Calculations on a neutral Se-on-Te antisite (site 2 of 2) in In5GaTe2Se4 [P3m1] (36-atom cell) with PBE+D3(BJ) yield a mean outward shift of the defect site's first shell of neighbours of -0.086 Å and a largest shift of a host atom of 0.086 Å.
Calculations on a neutral Si-on-Ge antisite (4-fold site) in Ge$_{2}$SiN$_{4}$ [R3m] (28-site supercell) with PBEsol yield a mean outward shift of the defect site's first shell of neighbours of -0.067 Å and a largest shift of a host atom of 0.076 Å.
With r2SCAN+D3(BJ), we obtain for the neutral S vacancy (site 4 of 4) in ReMo$_{3}$S$_{8}$ [Pmm2] (24-site supercell) a mean outward shift of the defect site's first shell of neighbours of 0.055 Å and a largest shift of a host atom of 0.165 Å.
With r²SCAN, we obtain for a neutral Ga-on-Al antisite (site 2 of 2) in Al$_{2}$GaN$_{3}$ [Cmc2$_{1}$] (48-site supercell) a mean outward shift of the defect site's first shell of neighbours of 0.049 Å and a largest shift of a host atom of 0.054 Å.
With r²SCAN, we obtain for the neutral Si vacancy (next to 1 Si and 3 Sn) in ordered Sn$_{0.25}$Si$_{0.75}$ [R$\bar{3}$m] (32-site supercell) a mean outward shift of the defect site's first shell of neighbours of -0.280 Å and a largest shift of a host atom of 0.411 Å.
With PBE, we obtain for the neutral Al vacancy in AlCrLa$_{2}$O$_{6}$ [R$\bar{3}$] (40-site supercell) a mean outward shift of the defect site's first shell of neighbours of 0.173 Å and a largest shift of a host atom of 0.189 Å.
With PBEsol, we obtain for a neutral Mg-on-Mn antisite in MnMg$_{3}$O$_{4}$ [C2/m] (32-site supercell) a mean outward shift of the defect site's first shell of neighbours of -0.047 Å and a largest shift of a host atom of 0.056 Å.
With PBE, we obtain for a neutral Sc-on-In antisite in InSc$_{2}$N$_{3}$ [Immm] (30-site supercell) a mean outward shift of the defect site's first shell of neighbours of -0.062 Å and a largest shift of a host atom of 0.084 Å.
Calculations on the neutral Hf vacancy in TiZrHf$_{2}$O$_{8}$ [P$\bar{4}$2m] (24-site supercell) with PBE yield a mean outward shift of the defect site's first shell of neighbours of 0.259 Å and a largest shift of a host atom of 0.311 Å.
With rVV10, we obtain for the neutral Se vacancy (site 3 of 7) in MoW$_{3}$Se$_{7}$Te [Cm] (24-site supercell) a mean outward shift of the defect site's first shell of neighbours of -0.087 Å and a largest shift of a host atom of 0.102 Å.
Calculations on the neutral In vacancy in ordered In$_{0.5}$Ga$_{0.5}$S [P6$_{3}$mc] (32-atom supercell at +1.5% (0001) epitaxial strain) with PBE+D3(BJ) yield a mean outward shift of the defect site's first shell of neighbours of 0.060 Å and a largest shift of a host atom of 1.191 Å.
With LDA, we obtain for the neutral Ga vacancy (5-fold site) in Ga$_{3}$PdLa [I$\bar{4}$m2] (25-site supercell) a mean outward shift of the defect site's first shell of neighbours of -0.437 Å and a largest shift of a host atom of 0.651 Å.
Calculations on the neutral Ni vacancy in InNi$_{2}$Mn [Fm$\bar{3}$m] (32-site supercell) with PBE yield a mean outward shift of the defect site's first shell of neighbours of -0.062 Å and a largest shift of a host atom of 0.133 Å.
With r²SCAN, we obtain for the neutral Be vacancy in Be$_{2}$KBO$_{3}$F$_{2}$ [R32] (36-site supercell) a mean outward shift of the defect site's first shell of neighbours of 0.095 Å and a largest shift of a host atom of 0.361 Å.
Calculations on V_Co[0] (site 1 of 2) in monoclinic RuCoNi2Ge4 [Pm] (32-site supercell) with PBEsol yield a mean outward shift of the defect site's first shell of neighbours of -0.025 Å and a largest shift of a host atom of 0.223 Å.
Calculations on a neutral C vacancy (next to 3 Mo and 1 Si) in MoSiC2 [P63mc] (32-atom cell) with PBE yield a mean outward shift of the defect site's first shell of neighbours of 0.060 Å and a largest shift of a host atom of 0.588 Å.
Calculations on the neutral S vacancy (site 1 of 4) in 6R-TaS$_{2}$ (24-site supercell) with r2SCAN+rVV10 yield a mean outward shift of the defect site's first shell of neighbours of 0.291 Å and a largest shift of a host atom of 0.325 Å.
With PBEsol, we obtain for the neutral Zn vacancy in ordered Mg$_{0.5}$Zn$_{0.5}$O [R$\bar{3}$m] (-3% equibiaxial strain in (0001) ∥ cubic {111}, supercell size: 28 atoms) a mean outward shift of the defect site's first shell of neighbours of 0.110 Å and a largest shift of a host atom of 0.114 Å.
Calculations on the neutral Mg vacancy (site 2 of 2) in ordered Mg$_{0.375}$Zn$_{0.625}$Te [Pmm2] (32-site supercell) with PBEsol yield a mean outward shift of the defect site's first shell of neighbours of -0.311 Å and a largest shift of a host atom of 0.366 Å.
Calculations on a neutral W-on-vanadium antisite (site 1 of 2) in V$_{2}$WNbO$_{8}$ [Cmm2] (24-site supercell) with PBEsol yield a mean outward shift of the defect site's first shell of neighbours of 0.015 Å and a largest shift of a host atom of 0.100 Å.
Calculations on the neutral S vacancy (site 1 of 2) in Zn$_{3}$S$_{2}$Se [P3m1] (24-site supercell) with PBEsol yield a mean outward shift of the defect site's first shell of neighbours of -0.195 Å and a largest shift of a host atom of 0.616 Å.
Calculations on a neutral Ni vacancy (site 1 of 2) in CoNi3Si8 [P4/mmm] (48-atom cell) with LDA yield a mean outward shift of the defect site's first shell of neighbours of -0.105 Å and a largest shift of a host atom of 0.144 Å.
With PBEsol, we obtain for the neutral Al vacancy in ordered MgAl$_{0.5}$In$_{0.5}$ [P2/m] (32-site supercell) a mean outward shift of the defect site's first shell of neighbours of 0.006 Å and a largest shift of a host atom of 0.119 Å.
Calculations on a neutral Al-on-Ga antisite in GaAl3O6 [R3] (40-atom cell) with PBEsol yield a mean outward shift of the defect site's first shell of neighbours of -0.052 Å and a largest shift of a host atom of 0.065 Å.